[r2SCAN+rVV10] Ge-substituted rutile TiO₂ (7 Ge_Ti per 8-f.u. cell), one quasi-random cell, stress-free, space group Immm (remark: not checked against measurements): mean Ge–X distance (X = bonded atom) = 1.891 Å, shortest Ge–ligand distance = 1.873 Å, effective coordination number (ECoN) of Ge = 6, maximum displacement of germanium atoms from their ideal sites = 0.02 Å, mean Ti–X distance (X = bonded atom) = 1.935 Å, shortest Ti–ligand distance = 1.934 Å